Task: estimate the r2SCAN result for Ca$_2$Pd$_3$Ge (space group R$\bar{3}$m).
Answer: V/N 18.7 Å³/atom

As measured, BiPO4 (phase not stated) has a band gap of 3.85 eV.
Task: estimate the r2SCAN result for BiPO4 (space group I41/amd).
Answer: calculated electronic band gap 5.08 eV